First-principles data

1. Bi2S2Te [R3m, #160], nanosheet, 2L: GW (G0W0@r²SCAN) calculated Eg (direct) 1.024 eV
2. CdSe [Pmmn], (100) surface, 4.3 Å film: HSE06 calculated Eg (direct) 2.803 eV; vs experiment: bulk CdSe (wurtzite, P63mc): band gap = 1.73 eV
3. (010) Ba2HgAsSb surface [P21/m, #11], 9.4 Å slab: HSE06 calculated Eg (direct) 1.473 eV
4. (100) Cd2Hg2ZnS5 surface [I-4m2, #119], 8.1 Å slab: r2SCAN calculated Eg (direct) 1.496 eV